{"compound": "CaMg2Sb2", "space_group": "P-3m1", "method": "HSE06@PBE", "calculated min. direct gap [eV]": 1.987}
{"compound": "LaBaAlTiO6", "space_group": "F-43m, No. 216", "system": "cell parameters taken from LaPbAlTiO6", "method": "DFT (PBEsol)", "calculated min. direct gap [eV]": 2.897}
{"compound": "GeSi2", "space_group": "P3m1", "system": "-1% uniaxial strain along [0001]", "method": "GW (G0W0 from PBE)", "calculated min. direct gap [eV]": 1.586}
{"compound": "ordered HfPtS3.5Se0.5", "space_group": "Cm, No. 8", "method": "PBE0", "calculated min. direct gap [eV]": 2.515}